DFT results

- K2NaRhH6 (No. 164), substitutional barium impurity at the potassium site, site fraction 1/12: hybrid DFT (HSE06) (remark: doubtful: it includes the strain energy of another functional's geometry) substitution energy 0.11 eV